Calculated properties

Rb2Li2GeO4 (P-1) by r2SCAN + spin-orbit coupling => r2SCAN gap with SOC 4.28 eV
Au5Zn2Al2 (No. 12) by DFT (r2SCAN) => compression modulus 120 GPa
Ba8Nb7O24 (P3m1) by DFT (r2SCAN) => DOS at E_F 0.13 per eV per atom
CaFeCoB2 (No. 119) by DFT (r2SCAN) => volume 12.7 Å³ per atom
MnSc3Se6 (No. 148) by DFT (r2SCAN) => electron density-of-states effective mass 3.8 m_e, effective density of states in the conduction band at 300 K 1.8e+20 cm⁻³, energy separation to the next conduction band of the same spin 0.00 eV, separation between the spin-up and spin-down conduction band minima 1.18 eV, hole effective mass m_p* 3.2 m_e, m*_DOS,h 4.8 m_e
Eu2Ge (No. 62) by DFT (r2SCAN) => saturation magnetization 1.82 T, P(E_F) 100 %
strontium oxyorthosilicate (No. 130) by GW (G₀W₀@r2SCAN) => calculated minimum direct band gap 6.54 eV, QP weight at the VBM 0.78, Z_CBM 0.86, calculated band gap with SOC 6.51 eV, calculated min. direct gap (incl. SOC) 6.54 eV
Pt9Ga3B4 (No. 190) by DFT (r2SCAN) => V_zz at the Ga nucleus 7.86 ×10²¹ V/m², asymmetry parameter of the electric field gradient at Ga 0.69, Ga quadrupolar coupling constant C_Q (absolute value) 32.5 MHz, highest zero-field quadrupole resonance frequency of the Ga nuclei 17.5 MHz
TlAuPaTe3 (No. 11) by r2SCAN+rVV10 => maximum integrated spin magnetization within an atomic sphere 1.04 Bohr magnetons
SrSc2Pt2 (No. 139) by DFT (r2SCAN) (remark: metallic, and in good metals electrons carry most of the heat) => ratio of bulk modulus to shear modulus 3.36, longitudinal speed of sound 3.81 km s⁻¹, S-wave velocity V_S 1.76 km s⁻¹, average sound velocity 1.98 km s⁻¹, Debye temperature 207 K, lower limit of lattice thermal conductivity 0.50 W/mK
Ba2CoIr (No. 160) by r2SCAN+rVV10 => calculated band-gap energy 0.00 eV
Ag2ZnAl (No. 123) by DFT (r2SCAN) => (ρλ)_max (worst transport axis) 11.7 ×10⁻¹⁶ Ω m²
K2LaBiS4 (P2/m) by r2SCAN + spin-orbit coupling => valence-band spin-splitting energy 0.00 meV, spin-splitting coefficient α_VB 0.00 eV Å, conduction-band spin splitting Δ_c 0.00 meV, conduction-band spin-splitting coefficient α 0.00 eV Å
Ba3Ag4Bi4 (No. 71) by r2SCAN+rVV10 => formation enthalpy -0.64 eV atom⁻¹
V6WGe (No. 38) by DFT (r2SCAN) => DOS at E_F 0.97 per eV per atom
RbAmGeS4 (No. 4) by r2SCAN+rVV10 => electron effective mass 13.00 m_e